Calculated properties

compound & symmetry & system & functional & remark & result & measured \\
\hline
Ta2VN3 & R32 & - & hybrid DFT (HSE06) & - & Hill-averaged shear modulus GH 268.0 GPa; polycrystalline Young's modulus (Hill) 647.3 GPa; highest Gamma-point phonon wavenumber of the calculated cell 655.0 cm^-1; formation energy referenced to the P-6m2 phases of TaN and VN 14.56 meV atom⁻¹; Hill-averaged Poisson ratio 0.207; isotropic aggregate VP 7.583 km/s & - \\
Hf3AlN & Cmcm & - & DFT (r2SCAN) & - & length of lattice vector a 3.310 Å; lattice parameter b 11.34 Å; lattice parameter c 8.854 Å & - \\
ErAu2In & Fm-3m & (110) face, t_film = 4.9 Å & DFT (PBEsol) & - & work function Φ 3.58 eV & - \\
InGa6P7 & P1 & Zn on the Ga site (ZnGa) (site 2 of 3), site fraction 1/12 & DFT (PBEsol) & doubtful & substitution energy E_sub 0.88 eV & - \\
CaMgCu2P2 & P-3m1 & (11-20) face, t_film = 3.9 Å & DFT (LDA) & doubtful: it includes the strain energy of another functional's geometry & γ_surf 1.12 J m-2 & - \\
Zr5GaSn3 & P63/mcm & Al on the Sn site (AlSn), site fraction 1/12 & DFT (PBEsol) & - & DOS near EF (about ±0.4 eV) 0.650 states/eV per atom & - \\
Cs2Cd2SnTe4 & C2/m & (010) face, t_film = 4.6 Å & MS-PBEl & doubtful: it includes the strain energy of another functional's geometry & γ_surf 0.16 J m-2 & - \\
Pb3SSe2 & C2/m & - & GW (G0W0@r2SCAN) & - & calculated electronic band gap 0.75 eV & - \\
PbSn2SSe2 & I4/mmm & (110) surface, 14.8 Å film & sX-LDA & - & conduction band minimum below the vacuum level 3.91 eV & - \\
GaAlTe3 & Cc & (010) face, t_film = 18.9 Å & PET-OMat-S (machine-learned potential) & - & γ_surf 0.26 J m-2 & - \\
Na3BrI2 & Immm & (010) surface, 9.4 Å film & DFT (PBEsol) & - & conduction band minimum below the vacuum level 2.21 eV & - \\
Ti3VMoC5 & Cm & - & DFT (PBEsol) & - & ΔEf -0.70 eV atom⁻¹ & - \\
InAl4As2Sb3 & Cm & - & DFT (PBEsol) & - & atomic volume 27.4 Å³ per atom & - \\
In2S3 & R-3c & - & hybrid DFT (HSE06) & - & ΔEf -0.65 eV atom⁻¹ & In2S3 (I41/amd): formation enthalpy = -355.6 kJ/mol, or -0.7371 eV/atom (298 K) \\
Hf3ZrO8 & I-42m & Sc substituting for Zr, 1 in 5 & hybrid DFT (HSE06) & - & calculated largest gap near EF 6.081 eV; calculated HOMO-LUMO energy gap ΔEHL 0.000 eV & - \\
CrAl2 & - & slab cut parallel to the (001) plane, ≈12 Å thick, Al → In substitution at the outermost Al sites & HSEsol & doubtful & work function Φ 4.47 eV & - \\
YFe4Si2 & P42/mnm & (100) face, t_film = 10.5 Å & MS-B86bl & - & net spin moment 0.65 μ_B/atom & - \\
IrCo6Ni5 & Cmmm & neutral vacancy on the Co sublattice (VCo) (next to 4 Co, 1 Ir and 7 Ni), 36 atoms/cell & HSE12s & doubtful: the cells may be in different spin or electronic states, so their differences needn't come from the stated change & DOS near EF (about ±0.4 eV) 0.215 states/eV per atom; spin polarization P close to the Fermi level -12.57 %; total magnetic moment per cell 53.47 Bohr magnetons; maximum local spin moment 2.458 Bohr magnetons & - \\
RbCuFCl2 & I4/mcm & (100) face, t_film = 7.3 Å & DFT (r2SCAN) & - & work function Φ 6.35 eV & - \\
SrCuInS3 & P21/m & - & hybrid DFT (HSE06) & - & ΔEf -1.14 eV atom⁻¹ & - \\
Sc4N2Te3 & Pnma & Y on the Sc site (YSc) (9-fold site), site fraction 1/16 & DFT (r2SCAN) & - & length of lattice vector a 6.861 Å; lattice parameter b 11.26 Å; lattice parameter c 10.67 Å; average nearest-neighbor distance at the 2-coordinate dopant site 2.188 Å; atomic volume change ΔΩ/Ω0 1.035 % & - \\
In3GaAlSb5 & Imm2 & (100) face, t_film = 6.8 Å & r2SCAN+SOC & doubtful: it includes the strain energy of another functional's geometry & γ_surf 0.52 J m-2 & - \\
Sb6S4Te5 & - & free-standing 2D crystal & HSE12 & - & calculated largest gap near EF 1.242 eV; calculated HOMO-LUMO energy gap ΔEHL 1.242 eV & - \\
Y6Sb2As3Te & P-1 & Mo on the Sb site (MoSb), site fraction 1/6 & DFT (r2SCAN) & doubtful & total magnetic moment per cell 2.842 Bohr magnetons & - \\
Ag4Zn3 & I4/mmm & (100) face, t_film = 7.6 Å & DFT (PBEsol) & - & calculated electronic band gap 0.00 eV & - \\
CdHg3Se3Te & R3m & Bi substituting for Hg, 1 in 12 & r2SCAN+D4 & - & calculated largest gap near EF 0.329 eV; calculated HOMO-LUMO energy gap ΔEHL 0.000 eV & - \\
Mg2Cd2S3Se & Cm & (010) surface, 8.2 Å film & DFT (PBEsol) & - & conduction band minimum below the vacuum level 3.87 eV & - \\
CoCuF6 & R-3 & Rh on the Co site (RhCo), site fraction 1/4 & r2SCAN+rVV10 & doubtful: the cells may differ in a second way, such as a distortion that only some of them made, so their differences needn't come from the stated change & DOS near EF (about ±0.4 eV) 0.242 states/eV per atom; spin polarization P close to the Fermi level -83.79 % & - \\
Ti4TaV3C4 & R3m & neutral C vacancy (next to 3 Ti and 3 V), 24-atom cell & MS-PBEl & doubtful: the average over energy may be far from the value at the Fermi level itself, and can even change the other way & DOS near EF (about ±0.4 eV) 0.817 states/eV per atom & - \\
GdCr2Si2 & I4/mmm & (100) face, t_film = 5.7 Å & mBEEF & doubtful & DOS near EF (about ±0.2 eV) 0.678 states/eV per atom; spin polarization P close to the Fermi level -1.93 %; maximum local spin moment 7.041 Bohr magnetons & - \\
Ni3GeSe4 & I-42m & (100) face, t_film = 5.4 Å & HISS & - & calculated electronic band gap 0.00 eV & - \\
Pb6S5Te & P2/m & - & DFT (PBEsol) & - & atomic volume 26.9 Å³ per atom & - \\